Formula & Symmetry & System & Method & Remark & Result & observed \\
\hline
sodium tin phosphide NaSnP & P6$_3$mc, #186 & - & HSE06@PBE & - & computed minimum direct band gap 1.898 eV & - \\
CsY$_2$CAs & P4mm, #99 & - & PBEsol & - & computed band-gap energy 0.38 eV & - \\
W2Se3Te & P3m1 & +1% biaxial strain in the (0001) plane & r2SCAN & - & effective mass of electrons 0.48 m_e & - \\
S & P3221 & - & SevenNet-0 (machine-learned potential) & doubtful: it relaxed to a cell whose proportions differ from the given one's by over 8%; without LO-TO splitting & ω$_{max}$(Γ) 442 1/cm & S (orthorhombic (rhombic), Fddd): highest zone-centre phonon 473 cm⁻¹ (polycrystal, 300 K, Raman-active Ag internal mode, Raman scattering) \\
WNbSe$_3$Te & P3m1, #156 & +3% biaxial strain parallel to (0001), zero out-of-plane strain & rev-vdW-DF2 & - & average nearest-neighbour interatomic distance 2.633 Å; shortest W nearest-neighbour distance 2.582 Å; distance from W to its farthest first-shell neighbor 2.752 Å & - \\
ordered Hf$_{0.5}$Zr$_{0.5}$O$_2$ & I4$_1$md, #109 & - & SevenNet-l3i5 (machine-learned potential) & - & heat of formation -3.40 eV/atom & - \\
yttrium indium gallium oxide YInGa$_2$O$_6$ & P-3m1, #164 & - & MS2 & - & computed band-gap energy 2.18 eV & - \\
Sr2SbH & P4/mmm & on the lattice of Sr2SbF & RPBE & doubtful & average DOS within approximately ±0.2 eV of the Fermi level 0.019 states/eV per atom & - \\
Ga4PAs2Sb & R3m & +2% biaxial strain in the (0001) plane & PET-OMAD-S (machine-learned potential) & - & ΔE vs. the undeformed cell 7.410 meV atom⁻¹; mean biaxial stress (tension positive) 2.461 GPa & - \\
zirconium molybdenum nitride ZrMoN$_2$ & P-6m2, #187 & - & r2SCAN & - & cell length a 2.980 Å; c-axis lattice parameter 5.696 Å; calculated density 8.158 g/cm^3; average nearest-neighbour interatomic distance 2.189 Å & - \\
moncheite (PtTe$_2$) & - & - & AM05 & - & average DOS within approximately ±0.2 eV of the Fermi level 0.412 states/eV per atom; average v$_F$ 5.272 10⁵ m/s & - \\
GeSn3O8 & P2/m & - & PBEsol+U & - & average volume per atom 11.6 Å³/atom & - \\